formula & symmetry & system & theory & remark & result \\
\hline
MgCd2Te3 (magnesium cadmium telluride) & Imm2, #44 & (010)-oriented surface, 20.6 Å film & HSE06@PBE & - & VBM depth below vacuum 5.9 eV \\
Na3AsSe3 & P213, #198 & - & PET-OMat-S (machine-learned potential) & - & enthalpy of formation -0.8 eV/atom \\
Sc-Al compound ScAl & R-3m, #166 & point defect Sc_Al^0, under +4.5% of biaxial strain in the (111) plane, 32-atom cell, Sc-rich & GGA-PBE & doubtful: it includes the strain energy of another functional's geometry & E_form -0.2 eV \\
InSbSTe2 & R3m & Bi substituting for Te (6-fold site), 1 in 14 & PBE+D3(BJ) & - & lattice parameter along the a axis 4.218 Å; c lattice constant 27.38 Å; mean dopant-site bond length (CN = 6) 3.121 Å; lattice volume change on a per-atom basis 0.203 % \\
monoclinic zirconium dioxide & - & (010)-oriented surface, 10.5 Å film & GGA-PBE & - & mean nearest-neighbor separation 2.039 Å; vertical distance between the film's topmost and bottommost nuclei 9.449 Å; minimum interatomic distance 1.920 Å \\
Au5Sb (gold antimonide) & R32, #155 & point defect Si_Sb, 1 in 4 & PBE+D3(BJ) & doubtful & electronic DOS in a window of about ±0.4 eV centered on the Fermi energy 0.287 states/eV per atom \\
RbCd4As3 (rubidium cadmium arsenide) & R-3m, #166 & (11-20)-oriented surface, 4.5 Å film & r²SCAN & - & conduction band minimum below the vacuum level 2.8 eV \\
NaMgAs (sodium magnesium arsenide) & P4/nmm, #129 & point defect Se_As, 1 in 8 & GGA-PBE & - & substitution energy E_sub -0.1 eV \\
HfPtGe2 (hafnium platinum germanide) & Pmn21, #31 & (100)-oriented surface, 5.8 Å film & MACE-MPA-0 (machine-learned potential) & - & E_surf 1.3 J/m^2 \\
BiInSe3 (bismuth indium selenide) & P21/m, #11 & - & PET-OMat-S+D3(BJ) (machine-learned potential) & - & bulk modulus B 35 GPa \\
Ga2AlInPAs3 & Pm, #6 & - & r²SCAN & - & maximum phonon frequency at Γ (simulation cell) 405.4 cm^-1; InGa3PAs3–InAl3PAs3 mixing energy (Pm endmembers as reference) -3.209 meV/atom \\
SnSi3 & Pmma & (100) surface, 4.0 Å film, hydrogen-capped & GGA-PBE & - & slab thickness between the outermost non-H nuclei 2.207 Å; closest contact distance among atoms other than hydrogen 2.351 Å \\
Co2Cu & C2/m & - & MACE-MPA-0 (machine-learned potential) & - & bulk modulus B 161 GPa \\
Si8Ge7C & F-43m, #216 & - & GGA-PBEsol & - & mean atomic volume 20 A^3/atom \\
Ta3Ti2C5 (tantalum titanium carbide) & C2/m, #12 & point defect V_Ta^0 (site 1 of 2), 30-atom cell & LDA & - & electronic DOS in a window of about ±0.4 eV centered on the Fermi energy 0.257 states/eV per atom \\
B20 manganese monosilicide & - & point defect V_Si^0, 32-atom cell & GGA-PBEsol & - & electronic DOS in a window of about ±0.4 eV centered on the Fermi energy 0.811 states/eV per atom; electron spin polarization in an energy window around EF -17.32 %; total spin moment per cell 17.21 μ_B; max. atomic spin moment ms 1.881 μ_B \\